[SCAN] ZrSnO4 (Cmmm), 1 + 1 superlattice: mean electron mass = 0.39 electron masses
[HSE06] Mg2O6TiZr (R3), 1 + 1 superlattice: mean electron mass = 2.07 electron masses
[r2SCAN] MgSe2Zn (Cmmm), 1 + 1 superlattice: mean electron mass = 0.18 electron masses
[optB86b-vdW] delafossite AgGaO2 (R-3m): mean electron mass = 0.33 electron masses
[r2SCAN] Ba2MgS2Se2Sr (P2/m), 2 + 2 superlattice: mean electron mass = 0.45 electron masses
[MGGAC] YLuH2ClI3 (P3m1), 1 + 1 superlattice: mean electron mass = 1.10 electron masses
[PBEsol] C2Cu2N2SSe (Pm), 1 + 1 superlattice (remark: doubtful): mean electron mass = 1.69 electron masses
[HSE06] F2SSc2Se (P4mm), 1 + 1 superlattice: mean electron mass = 0.44 electron masses
[AM05] Al2K2S3Se (Cm) (remark: doubtful): mean electron mass = 0.40 electron masses
[HLE17] Ir4Sb4ScTa2Y (Pm), 1 + 1 superlattice: mean electron mass = 0.68 electron masses
[LDA] BaSrMg2P2H2 (P3m1), 1 + 1 superlattice: mean electron mass = 0.37 electron masses
[PBEsol] Al2AsBiH2Rb2 (Pc), 2 + 2 superlattice: mean electron mass = 0.12 electron masses
[PBEsol] I2Pb3Se2 (C2/m): mean electron mass = 0.26 electron masses
[MS-PBEl] CdHgC2N4 (P-3m1), 3 + 3 superlattice: mean electron mass = 0.97 electron masses
[HSE06] CuAlTe2 (I-42d): mean electron mass = 0.14 electron masses
[mBJ] BiInO3 (P63/mmc): mean electron mass = 0.51 electron masses
[LDA+U] O1-NiO2 (P-3m1): mean electron mass = 0.68 electron masses
[PBEsol] BiK2S2SbTe2 (P21/m), 2 + 2 superlattice: mean electron mass = 0.18 electron masses
[TPSS] CdCsS3Sc (Cmcm): mean electron mass = 1.48 electron masses
[mTASK] wurtzite MgS: mean electron mass = 0.33 electron masses
[mBJ] AsCuMgPY (P3m1), 1 + 1 superlattice: mean electron mass = 0.61 electron masses
[BLYP] AlReSi (P4/nmm): mean electron mass = 0.56 electron masses
[r2SCAN] BaPbZn2Sb2F2 (P4mm), 1 + 1 superlattice (remark: doubtful: the gap is so narrow that the bands may be inverted): mean electron mass = 0.17 electron masses
[PBEsol] BeCdMgSSe2 (Pmn21), 2 + 2 superlattice: mean electron mass = 0.19 electron masses
[LDA] GaBiAl2O6 (R3), 1 + 1 superlattice: mean electron mass = 0.58 electron masses
[GLLB-SC] BaHI (P4/nmm): mean electron mass = 0.48 electron masses
[PBEsol] AgH4Li3S4 (P2): mean electron mass = 0.45 electron masses
[HSE06] Se2Sn (I-42d): mean electron mass = 0.29 electron masses [experiment: Se2Sn (trigonal, P-3m1): electron mass = 2.9 m_e (density-of-states)]
[r2SCAN] GeMg2N4Si (I-4): mean electron mass = 0.40 electron masses
[PBEsol] GeO4Ti (P21), 2 + 2 superlattice (remark: doubtful): mean electron mass = 2.65 electron masses
[r²SCAN+D3(BJ)] MgSb4Sn2Zn (I-4), 1 + 1 superlattice: mean electron mass = 0.03 electron masses
[TM] MgZnC (P4/mmm), 2 + 2 superlattice: mean electron mass = 0.31 electron masses